Computed values

r²SCAN+rVV10 shifted to the HSE06 gap gives Cs3Nd2ErSe6 [C2/m] a zero-frequency electronic refractive index of 2.29, an optical permittivity ε_opt of 5.23, a n at 589 nm of 2.44, a Δn(λ → ∞) of 0.085, a birefringence at a wavelength of 589 nm of 0.121 and an Abbe value of 9.9.

r2SCAN predicts that Cs2Pb2Ti2O7 [P-3m1] has a V_zz(Ti) of 3.07 ×10²¹ V/m², a titanium electric field gradient (EFG) asymmetry parameter of 0.00, a Ti quadrupolar coupling constant C_Q (absolute value) of 18.3 MHz and a max. NQR freq. (Ti) of 3.93 MHz.

HSE06 gives YCuSnSe2S [Cmcm] a calculated smallest valence-to-conduction band separation at the same k-point of 2.20 eV, a calculated band gap with SOC of 1.97 eV and a calculated E_g^dir (with SOC) of 2.16 eV.

When PbO (β (yellow)) is measured, the formation enthalpy is -51.94 kcal/mol (298 K). r²SCAN+rVV10 predicts that PbO [Aem2] has a formation energy from the elements of -1.24 eV atom⁻¹.

r²SCAN+rVV10 predicts that UAs2S6 [P42/m] has an average Bader charge of U of 2.18 e, an average Bader charge of As of 0.89 e and an average Bader charge of S of -0.66 e.

r2SCAN predicts that Zr2Mo4Ga3C3 [C2/c] has a ρλ along the worst axis of 39.4 ×10⁻¹⁶ Ω m².

r2SCAN predicts that Sc2CuSb4 [P-4m2] has a Cu–Sb nearest-neighbor distance of 2.51 Å, a distance between nearest antimony atoms of 2.99 Å and a Sc–Cu nearest-neighbor distance of 3.02 Å.

r2SCAN predicts that Fe2B (diiron boride) [Fddd] has a PDOS(E_F) of iron 3d orbitals per eV per atom of Fe of 0.68 and a PDOS(E_F) of boron 2p orbitals per eV per atom of B of 0.14.

r2SCAN predicts that ScTi4Zn5 [P4/mmm] has a mean Bader basin volume V_Bader of Sc of 11.9 Å^3, a mean Bader basin volume V_Bader of Ti of 12.2 Å^3 and a mean Bader basin volume V_Bader of Zn of 19.8 Å^3.

r2SCAN gives La2Au4Zn3Ge [P-4m2] a reflectance dip wavelength of 690 nm and a reflectivity at the dip of 62 %.

r²SCAN shifted to the HSE06 gap gives Zr2NiRuSb2 [I-42d] a refractive index for 589 nm light polarised normal to the c axis of 5.15 and an index of refraction along c at a wavelength of 589 nm of 5.66.

r²SCAN+U+rVV10 predicts that WI2Cl2 [Cmmm] has a V_zz(Cl) of 10.4 ×10²¹ V/m², a chlorine electric field gradient (EFG) asymmetry parameter of 0.93, a Cl quadrupolar coupling constant C_Q (absolute value) of 20.6 MHz and a max. NQR freq. (Cl) of 11.7 MHz.

r2SCAN predicts that Ba7Au4O [C2/m] has an incompressibility of 24 GPa.

r2SCAN gives MgIr4Al3 [P4/mmm] an Ir 5d orbital occupancy per atom of 8.3, an occupied Ir 5d band center relative to the Fermi level of -3.18 eV, an Al 3p orbital occupancy per atom of 2.3 and an occupied Al 3p band center relative to the Fermi level of -4.68 eV.

r²SCAN+rVV10 predicts that C14H10ClNO3S [P-1] has an average electron effective mass of 11.00 m_0.

r2SCAN predicts that PdPt6Cu [P4/mmm] has a bare conduction-electron plasma energy E_p of 5.94 eV, a lowest principal unscreened plasma frequency of 5.42 eV, a localized surface plasmon resonance quality factor −ε_1/ε_2 at 633 nm of 0.99, an absorptance averaged over the solar spectrum in the opaque limit of 21 %, a visible light transmittance of a 10 nm film of 19 % and a spectral extent of optical hyperbolicity of 0.00 eV.

HSE06 gives C28H24O4S4 [P-1] a calculated smallest valence-to-conduction band separation at the same k-point of 3.92 eV and a calculated band gap with SOC of 3.90 eV.

r²SCAN shifted to the HSE06 gap predicts that K2CeCdO4 [P2/m] has a refractive index (589 nm, 36° from c) of 1.85, a refractive index n_b at 589 nm of 1.98 and an index of refraction at 589 nm along a principal axis tilted 18° from a of 2.02.

r2SCAN predicts that ordered Ba0.875Ca0.125 [Fm-3m] has a Ba 5p orbital occupancy per atom of 6.0 and an occupied Ba 5p band center relative to the Fermi level of -14.72 eV.

r2SCAN gives LiSrGe2 [Pnma] a real permittivity ε′ at 633 nm of 7.5 and an imaginary dielectric function ε_2(633 nm) of 11.

r²SCAN+rVV10 gives TlInGe2Br8 [P-1] a V/N of 31.6 Å3/atom.

r²SCAN+rVV10 gives SbAs2 [C2/m] a Sb 5s orbital occupancy per atom of 1.8, an occupied Sb 5s band center relative to the Fermi level of -8.63 eV, a Sb 5p orbital occupancy per atom of 3.0, an occupied Sb 5p band center relative to the Fermi level of -2.46 eV, an As 4s orbital occupancy per atom of 1.8 and an occupied As 4s band center relative to the Fermi level of -10.40 eV.

r2SCAN predicts that CaGa2Al2 [P4/nmm] has a formation energy from the elements of -0.36 eV atom⁻¹.

r²SCAN+U gives Ni2Ge3O8 [C2/m] a magnetic moment of 0.00 Bohr magnetons per atom.